Computed values

YRe2BC (Cmcm) was studied in r2SCAN, where its density equals 11.72 g cm⁻³, its E_coh equals 6.99 eV per atom and its density of states at the Fermi energy equals 0.376 per eV per atom.
Within r2SCAN+rVV10, alpha-PbO2-type O2Ti is found to have a density of 4.35 g cm⁻³, an energy relative to the most stable decomposition products of -148 meV atom⁻¹ and an E_coh of 6.92 eV per atom. In experiments on it, the density is 4.33 g/cm³ (columbite O2Ti-II). In experiments on O2Ti (rutile, P42/mnm), the cohesive energy is 6.63 eV per atom.